Calculated properties

compound & system & theory & remark & single stable charge state over the full range of E$_{F}$ in the Si gap [e] \\
\hline
Si dangling bond (backed by three O) with added F near the interface of SiO2 on Si(001) (model 3) & 3.6 Å into the amorphous SiO2 from interface 2 & r2SCAN & one site in one model; shallow levels aren't counted; a lower structure may be missing & 0.00 \\